First-principles data

DFT-PBEsol predicts that SrMg₂Si₂ (I4/mmm) (in the unit cell of BaMg₂Si₂) has a near-Fermi-level density of states (DOS, window half-width ≈ 0.2 eV) of 0.280 states/eV per atom, a basal-plane Drude plasma energy ħω_p of 2.984 eV, an ωp ∥ c of 3.110 eV and a (ρλ)_ab of 31.93 10⁻¹⁶ Ω m².

DFT-HSE06 gives InB₃Sb₄ (P-4m2) a near-Fermi-level density of states (DOS, window half-width ≈ 0.2 eV) of 0.028 states/eV per atom.

DFT (LDA) gives V₂Rh₃Ir₃ (P-6m2) a near-Fermi-level density of states (DOS, window half-width ≈ 0.2 eV) of 0.515 states/eV per atom.

DFT (LDA) gives cubic LaH₂ (biaxial ε∥ = +3%, (110) plane) a near-Fermi-level density of states (DOS, window half-width ≈ 0.2 eV) of 0.329 states/eV per atom, an average Fermi velocity of 4.943 10⁵ m/s, an elastic strain energy of 9.977 meV atom⁻¹ and a mean in-plane stress σ∥ (positive = tensile) of 3.876 GPa.

DFT-r2SCAN gives La₆Cu₃Ni (Amm2) (uniaxially strained by -0.5% along [010]) a near-Fermi-level density of states (DOS, window half-width ≈ 0.2 eV) of 0.957 states/eV per atom, an elastic strain energy of 0.102 meV atom⁻¹ and an axial stress under uniaxial loading (tensile positive) of -0.229 GPa.

DFT (LDA) gives Si₅CGe₄ (I-4m2) (shear strain of +1.2% between the [110] and [001] directions) a near-Fermi-level density of states (DOS, window half-width ≈ 0.2 eV) of 0.067 states/eV per atom.

DFT-HSE06 predicts that ScRhNiZn (F-43m) has a near-Fermi-level density of states (DOS, window half-width ≈ 0.2 eV) of 0.421 states/eV per atom, an average Fermi velocity of 3.849 10⁵ m/s, a G_VRH of 42.35 GPa, a modulus of elasticity (Hill average) of 115.9 GPa, a C11 of 170.8 GPa and a C12 of 135.6 GPa.

MN15-L predicts that Ca2O2Cl3 (C2/m) (-3% uniaxial strain along [100], other dimensions held) has a near-Fermi-level density of states (DOS, window half-width ≈ 0.2 eV) of 0.572 states/eV per atom.

DFT-PBEsol gives LaAl (I4/mmm) a near-Fermi-level density of states (DOS, window half-width ≈ 0.2 eV) of 0.973 states/eV per atom.

DFT-PBEsol gives CuAgSn (R-3m) a near-Fermi-level density of states (DOS, window half-width ≈ 0.2 eV) of 0.306 states/eV per atom, a G_VRH of 24.60 GPa, a modulus of elasticity (Hill average) of 67.64 GPa, a C11 of 146.3 GPa, a C12 of 79.22 GPa and a C13 of 60.54 GPa.

DFT-PBEsol gives HgHfPd (P4/nmm) a near-Fermi-level density of states (DOS, window half-width ≈ 0.2 eV) of 0.508 states/eV per atom.

WC gives Heusler TiCo₂Ga (biaxial ε∥ = +4.5%, (001) plane) a near-Fermi-level density of states (DOS, window half-width ≈ 0.2 eV) of 0.589 states/eV per atom, an average Fermi velocity of 2.388 10⁵ m/s, a spin polarization near EF of 26.15 % and a max. atomic spin moment ms of 0.525 μB.

HSE12s predicts that TaNi (P4/nmm) has a near-Fermi-level density of states (DOS, window half-width ≈ 0.2 eV) of 0.429 states/eV per atom and an average Fermi velocity of 5.092 10⁵ m/s.

DFT-PBEsol gives InSc₃N₂As₂ (P3m1) a near-Fermi-level density of states (DOS, window half-width ≈ 0.2 eV) of 0.510 states/eV per atom.

DFT-HSE06 predicts that Fe₅Sn (P-3m1) has a near-Fermi-level density of states (DOS, window half-width ≈ 0.2 eV) of 0.232 states/eV per atom, a spin polarization near EF of 6.49 % and a max. atomic spin moment ms of 3.092 μB.

DFT-PBEsol gives MnP (Cmcm) a near-Fermi-level density of states (DOS, window half-width ≈ 0.2 eV) of 0.743 states/eV per atom and an average Fermi velocity of 1.963 10⁵ m/s.

DFT (LDA) gives TiCoIrAl (Pmmm) (remark: doubtful: the run may have ended in a false, metastable or unconverged electronic or spin state) a near-Fermi-level density of states (DOS, window half-width ≈ 0.2 eV) of 0.869 states/eV per atom, an average Fermi velocity of 2.645 10⁵ m/s and a max. atomic spin moment ms of 0.000 μB.

DFT-PBEsol predicts that Nb₄AsP₃ (C2) (biaxial ε∥ = +0.75%, (001) plane) has a near-Fermi-level density of states (DOS, window half-width ≈ 0.2 eV) of 0.123 states/eV per atom, an elastic strain energy of 2.482 meV atom⁻¹ and a mean in-plane stress σ∥ (positive = tensile) of 3.234 GPa.

MS-B86bl gives MgYCu2 (P63/mmc) a near-Fermi-level density of states (DOS, window half-width ≈ 0.2 eV) of 0.731 states/eV per atom.

DFT-HSE06 predicts that Hf₃TaPd₂ (P4mm) (in the unit cell of Hf₃ZrPd₂) has a near-Fermi-level density of states (DOS, window half-width ≈ 0.2 eV) of 0.536 states/eV per atom.

DFT-HSE06 predicts that C49 ZrSi₂ (pressure: 9 GPa) has a near-Fermi-level density of states (DOS, window half-width ≈ 0.2 eV) of 0.180 states/eV per atom.

DFT-r2SCAN predicts that InGaSb₂ (R3m) has a near-Fermi-level density of states (DOS, window half-width ≈ 0.2 eV) of 0.021 states/eV per atom.

vdW-DF-cx predicts that BaSrPdAg (Amm2) (biaxial ε∥ = -2%, (001) plane) has a near-Fermi-level density of states (DOS, window half-width ≈ 0.2 eV) of 0.485 states/eV per atom, an average Fermi velocity of 5.300 10⁵ m/s, an elastic strain energy of 4.851 meV atom⁻¹ and a mean in-plane stress σ∥ (positive = tensile) of -1.309 GPa.

DFT-PBEsol predicts that Ti2Pt2NiCuZn2 (P-4m2) has a near-Fermi-level density of states (DOS, window half-width ≈ 0.2 eV) of 0.747 states/eV per atom, a G_VRH of 30.97 GPa, a modulus of elasticity (Hill average) of 88.01 GPa, a C11 of 270.6 GPa, a C12 of 100.4 GPa and a C13 of 183.2 GPa.

optB88-vdW gives Hf₃CN₂ (Immm) a near-Fermi-level density of states (DOS, window half-width ≈ 0.2 eV) of 0.256 states/eV per atom.

SCAN gives Ge₄Si₃C (Pm) (biaxial ε∥ = -3.6%, (100) plane) a near-Fermi-level density of states (DOS, window half-width ≈ 0.2 eV) of 0.143 states/eV per atom.

DFT-HSE06 predicts that InVO₂ (R-3m) (shear strain of +1.5% between the [0001] and [1-100] directions) has a near-Fermi-level density of states (DOS, window half-width ≈ 0.2 eV) of 0.033 states/eV per atom, a spin polarization near EF of -25.12 %, a max. atomic spin moment ms of 1.669 μB, an elastic strain energy of 0.405 meV atom⁻¹ and a shear stress τ of 0.654 GPa.

DFT-PBEsol gives VNb₂ (I4/mmm) (in the unit cell of VMo₂) a near-Fermi-level density of states (DOS, window half-width ≈ 0.2 eV) of 1.347 states/eV per atom and an average Fermi velocity of 4.508 10⁵ m/s.

AM05 predicts that ZrTaTi₂Si₄ (Pm) has a near-Fermi-level density of states (DOS, window half-width ≈ 0.2 eV) of 0.449 states/eV per atom.

DFT-PBEsol predicts that Y₃AlN (Pm-3m) (in the unit cell of Sc₃AlN) has a near-Fermi-level density of states (DOS, window half-width ≈ 0.2 eV) of 0.304 states/eV per atom.

TPSS predicts that Pd₂P (Fm-3m) (in the unit cell of Cu₂P) has a near-Fermi-level density of states (DOS, window half-width ≈ 0.2 eV) of 0.605 states/eV per atom and an average Fermi velocity of 6.243 10⁵ m/s.

HISS predicts that Ca₃Zn (Pm-3m) has a near-Fermi-level density of states (DOS, window half-width ≈ 0.2 eV) of 0.733 states/eV per atom.